Computed values

crystal; symmetry; system; method; result; experimental value
Ni₆CSi₂; #189; -; GGA-PBEsol; "density ρ 7.847 g cm⁻³; mean nearest-neighbor separation 2.178 Å; cell parameter a 6.081 Å; unit-cell edge length c 2.778 Å; average of the 6 shortest interatomic distances from the C site 1.996 Å"; -
B2 CoFe; #221; -1% uniaxial strain parallel to [110]; GGA-PBE; "density ρ 8.341 g cm⁻³; mean nearest-neighbor separation 2.450 Å; smallest first-neighbour distance of iron 2.450 Å; longest Fe–X distance (X = first-shell neighbor) 2.465 Å; avg. transverse strain εT 0.298 %"; unstrained CoFe (wairauite, Pm-3m): density 8.23 g/cm³ (calculated from X-ray cell)
Tl₂Te₅; #87; -; GGA-PBEsol; "density ρ 7.429 g cm⁻³; mean nearest-neighbor separation 2.925 Å; cell parameter a 7.950 Å; unit-cell edge length c 7.404 Å; average of the 4 shortest interatomic distances from the Tl site 2.911 Å"; -
WSiC2; P63mc; -; GGA-PBE; "density ρ 8.308 g cm⁻³; mean nearest-neighbor separation 1.940 Å; cell parameter a 3.109 Å; unit-cell edge length c 11.27 Å; average of the 4 shortest interatomic distances from the W site 2.064 Å"; -
MoVN₂; #25; -; r²SCAN; "density ρ 7.774 g cm⁻³; mean nearest-neighbor separation 2.107 Å; cell parameter a 2.737 Å; b lattice parameter 2.812 Å; unit-cell edge length c 4.854 Å; average of the 6 shortest interatomic distances from the Mo site 2.144 Å"; -
Sn₂Pb₅Si; #156; -; r²SCAN; "density ρ 7.276 g cm⁻³; mean nearest-neighbor separation 2.831 Å; cell parameter a 4.694 Å; unit-cell edge length c 15.56 Å; average of the 4 shortest interatomic distances from the Pb site 2.927 Å"; -
GaSb; #205; -; GGA-PBEsol; "density ρ 6.114 g cm⁻³; mean nearest-neighbor separation 2.643 Å; cell parameter a 7.465 Å; d_min(Ga–any atom) 2.643 Å"; GaSb (F-43m): density 5.619 g/cm³ (single crystal, 293 K)
Au₂CuClBr₂; #156; -; PBE+D3(BJ); "density ρ 8.745 g cm⁻³; mean nearest-neighbor separation 2.684 Å; cell parameter a 3.716 Å; unit-cell edge length c 10.37 Å; average of the 3 shortest interatomic distances from the Au site 2.816 Å"; -
Li₂SnPbI₆; #83; -; GGA-PBE; "density ρ 4.079 g cm⁻³; mean nearest-neighbor separation 3.222 Å; cell parameter a 8.563 Å; unit-cell edge length c 6.114 Å; average of the 4 shortest interatomic distances from the Li site 3.615 Å"; -
MgLa₃; #221; -; GGA-PBEsol; "density ρ 5.779 g cm⁻³; mean nearest-neighbor separation 3.552 Å; cell parameter a 5.023 Å; average of the 12 shortest interatomic distances from the La site 3.552 Å"; -
half-Heusler ErNiSb; F-43m; -0.75% biaxial strain in the (001) plane; GGA-PBEsol; "density ρ 9.537 g cm⁻³; mean nearest-neighbor separation 2.699 Å; smallest first-neighbour distance of erbium 2.699 Å; longest Er–X distance (X = first-shell neighbor) 2.699 Å; (001) out-of-plane strain 0.356 %"; -
SrBaRu2O6; Fm-3m; -3% biaxial strain in the (001) plane; GGA-PBE; "density ρ 6.967 g cm⁻³; mean nearest-neighbor separation 2.128 Å; smallest first-neighbour distance of ruthenium 1.943 Å; longest Ru–X distance (X = first-shell neighbor) 2.064 Å; (001) out-of-plane strain 3.053 %"; -
LuTaO₄; #115; -; DFT-LDA; "density ρ 11.00 g cm⁻³; mean nearest-neighbor separation 2.061 Å; cell parameter a 3.504 Å; unit-cell edge length c 5.163 Å; average of the 4 shortest interatomic distances from the Lu site 2.115 Å"; LuTaO4 (phase not stated): density 9.75 g/cm³
cubic PbZrO₃; -; -; GGA-PBEsol; "density ρ 8.111 g cm⁻³; mean nearest-neighbor separation 2.241 Å; cell parameter a 4.139 Å; average of the 6 shortest interatomic distances from the Zr site 2.070 Å"; density 7.9826 g/cm³ (cubic perovskite, 520 K, X-ray density from lattice constant), a = 4.15 Å (cubic, 573 K)
InLi₃Se₂; #67; -; GGA-PBEsol; "density ρ 2.787 g cm⁻³; mean nearest-neighbor separation 2.481 Å; cell parameter a 7.339 Å; b lattice parameter 9.526 Å; unit-cell edge length c 10.01 Å; mean first-shell distance at the Se site 2.470 Å"; -
Cs₂NaYCl₆; #123; P4/mmm site ordering, fraction of unlike pairs = 33%; r²SCAN; "density ρ 3.089 g cm⁻³; mean nearest-neighbor separation 2.804 Å"; -